Within PBEsol, W₇Cr₆ [R3̄m] (remark: without LO-TO splitting) is found to have a highest-frequency Γ mode without LO–TO splitting of 387 cm-1. Within MACE-MPA-0 (machine-learned potential), the (110) surface plane of MgFe₄Rh₅ [P4/mmm] (film thickness 8.4 Å) is found to have a specific surface energy of 1.8 J/m². Within optB88-vdW, Nb3VAu2 [Amm2] is found to have an electronic density of states near the Fermi level (within about 0.4 eV) of 0.739 states/eV per atom. Within PET-OMat-S (machine-learned potential), the (100) surface plane of MnGaAl₂ [I4/mmm] (film thickness 5.6 Å) is found to have a specific surface energy of 1.3 J/m². Pd₂Ag₂Zn [I4/mmm] was studied in HSEsol, where its mean atomic volume equals 15 Å3/atom. The (100) surface plane of NaAlSe₂ [I4/mcm] (film thickness 3.8 Å) was studied in HISS, where its VBM depth below vacuum equals 6.9 eV. The (001) surface plane of RhPt₂ [I4₁/amd] (film thickness 11.6 Å) was studied in TM, where its electron work function equals 5.5 eV. The (101̄0) surface plane of TiTaAl [P6₃/mmc] (film thickness 3.9 Å) was studied in PBEsol, where its electron work function equals 4.0 eV. Within r2SCAN, a neutral Cu vacancy (site 3 of 3) in CoCu7 [I4/mmm] (32-atom cell) is found to have an electronic density of states near the Fermi level (within about 0.4 eV) of 0.359 states/eV per atom, a total spin magnetic moment of the cell of 0.000 Bohr magnetons and a maximum local spin moment of 1.911 Bohr magnetons. GeBiSbTe₄ [P2] was studied in r2SCAN, where its unit cell dimension a equals 7.382 Å, its cell length b equals 9.228 Å and its unit-cell parameter c equals 7.400 Å. A neutral copper monovacancy (V_Cu) in RbK₄CuO₂Se [P4/mmm] (supercell size: 36 atoms) was studied in B3PW91, where its theoretical largest spacing between adjacent energy levels near the Fermi level equals 1.578 eV, its total spin magnetic moment of the cell equals 1 Bohr magnetons and its maximum local spin moment equals 0.434 Bohr magnetons. Within LDA, a (001) film of ScNiAl₂ (approximately 13 Å thick, with Zn on the outermost Al sites) is found to have a theoretical E_gap of 0.0 eV. The (110) surface plane of Cu₂HfSe₃ [C2/m] (film thickness 7.5 Å) was studied in HSE06, where its electron affinity equals 3.8 eV. Within r2SCAN, In substituting for Sn in Ni2SnAs [Pmmn] (1 in 8) is found to have an energy of substitution of 0.0 eV. Within LDA, La₂Ir₂Al₂Ga [C2/m] is found to have an electronic density of states near the Fermi level (within about 0.4 eV) of 0.610 states/eV per atom. As substituting for P in PuP [Fm-3m] (1 in 16) was studied in HSE06, where its total spin magnetic moment of the cell equals 79.2 Bohr magnetons and its maximum local spin moment equals 4.915 Bohr magnetons. The (010) surface plane of MgZn₃SSe₃ [Cm] (film thickness 4.0 Å) was studied in PBEsol, where its specific surface energy equals 0.4 J/m². The (010) surface plane of WGeAs [C2/m] (film thickness 9.8 Å) was studied in r2SCAN+SOC (remark: doubtful: it includes the strain energy of another functional's geometry), where its specific surface energy equals 1.8 J/m². An antimony substitutional on mercury (Sb_Hg) in Cu₂HgSiSe₂Te₂ [Fmm2] (substituted fraction x = 1/4) was studied in MS-PBEl (remark: doubtful: it includes the strain energy of another functional's geometry), where its energy of substitution equals 1.2 eV. Within r2SCAN, a neutral Lu-on-Sc antisite in a sheet of LuScS2Br2 (36-atom cell) is found to have an out-of-plane distance between the outermost atoms of 6.064 Å, a mean outward relaxation of the nearest neighbours around the defect of 0.068 Å and a max. displacement of host atoms of 0.145 Å. Within HSE12, a (100) film of KMnF3 (about 9 Å thick, with H for the outermost F) is found to have a magnetic moment of 1.0 μ_B/atom. Within r2SCAN, a silicon substitutional on arsenic (Si_As) in MgPd₇As₂Te₂ [I4/mmm] (substituted fraction x = 1/4) is found to have an energy of substitution of 0.1 eV. Within r2SCAN, the (100) surface of Sr2Cu2ZnO2Se2 [I4/mmm] (4.0 Å film) is found to have a VBM depth below vacuum of 3.0 eV. Hf₃V₈Mo [Cm] was studied in HSE06, where its electronic density of states near the Fermi level (within about 0.4 eV) equals 1.277 states/eV per atom.